First-principles data

| Crystal | Space group | Case | Method | Result |
|---|---|---|---|---|
| CaNiC | No. 131 | on the lattice of CaNiN | WC | density of states within about 0.2 eV of the Fermi level 0.403 states/eV per atom; largest spin moment on one atom 0.000 μB |
| Y3InS | Pm-3m | - | WC | density of states within about 0.2 eV of the Fermi level 0.499 states/eV per atom |
| NiAu3 | No. 123 | - | revTPSS | density of states within about 0.2 eV of the Fermi level 0.599 states/eV per atom |
| RuNi2Cu | No. 187 | -1.5% uniaxial strain along [1-100] | HSE06 | density of states within about 0.2 eV of the Fermi level 0.626 states/eV per atom; mean Fermi velocity 5.032 10⁵ m/s |
| LiAg2Al | No. 225 | - | PBEsol | density of states within about 0.2 eV of the Fermi level 0.268 states/eV per atom; mean Fermi velocity 12.21 10⁵ m/s; Drude plasma energy (mean over directions) 8.425 eV; resistivity times mean free path, ρλ (mean over directions) 8.644 10⁻¹⁶ Ω m² |
| FeB2 | No. 194 | - | r²SCAN | density of states within about 0.2 eV of the Fermi level 0.418 states/eV per atom |
| Cu3AsS4 | No. 215 | +1.6% biaxial strain in the (001) plane | PBEsol | density of states within about 0.2 eV of the Fermi level 0.331 states/eV per atom; energy relative to the unstrained cell 2.392 meV/atom; mean in-plane stress, positive in tension 1.335 GPa |
| BaY | No. 194 | - | MS-B86bl | density of states within about 0.2 eV of the Fermi level 1.743 states/eV per atom |
| OsOBr2 | No. 71 | - | vdW-DF-cx | density of states within about 0.2 eV of the Fermi level 0.228 states/eV per atom; mean Fermi velocity 7.888 10⁵ m/s |
| NbRh2Cu | No. 123 | - | OFR2 | density of states within about 0.2 eV of the Fermi level 0.248 states/eV per atom; mean Fermi velocity 4.927 10⁵ m/s |
| Y4AsBiSb2 | No. 65 | -1.2% biaxial strain in the (001) plane | OFR2 | density of states within about 0.2 eV of the Fermi level 0.134 states/eV per atom; energy relative to the unstrained cell 3.894 meV/atom; mean in-plane stress, positive in tension -1.716 GPa |
| HfZr2MoN4 | No. 187 | - | r²SCAN | density of states within about 0.2 eV of the Fermi level 0.459 states/eV per atom |
| LaIr2SiAs | I4mm | - | PBEsol | density of states within about 0.2 eV of the Fermi level 0.369 states/eV per atom; shear modulus (Hill average) 94.27 GPa; Young's modulus (Hill average) 236.3 GPa; elastic constant C11 296.5 GPa; elastic constant C12 117.4 GPa; elastic constant C13 98.23 GPa |
| TaMo2Si6 | No. 21 | - | PBEsol | density of states within about 0.2 eV of the Fermi level 0.283 states/eV per atom; shear modulus (Hill average) 160.4 GPa; Young's modulus (Hill average) 384.2 GPa; Poisson's ratio (Hill average) 0.198; longitudinal speed of sound in a polycrystal 7.607 km/s; transverse speed of sound in a polycrystal 4.669 km/s |
| CaZnIn | No. 139 | - | PBEsol | density of states within about 0.2 eV of the Fermi level 0.478 states/eV per atom; shear modulus (Hill average) 25.40 GPa; Young's modulus (Hill average) 63.45 GPa; elastic constant C11 79.42 GPa; elastic constant C12 13.08 GPa; elastic constant C13 30.82 GPa |
| Hf4GaPb | I422 | on the lattice of Hf4AlPb | TM | density of states within about 0.2 eV of the Fermi level 0.605 states/eV per atom |